Simulation summary

Compound; Space group; System; Functional; Result
Cs2AuSb; Cmcm, No. 63; -; PBEsol+D3(BJ); hole effective mass (harmonic mean over directions) 1.101 m0
ordered Al0.875In0.125As; P-3m1, No. 164; lattice parameters set to Al7InP8 values; DFT-LDA; electronic density of states near the Fermi level (within about 0.4 eV) 0.209 states/eV per atom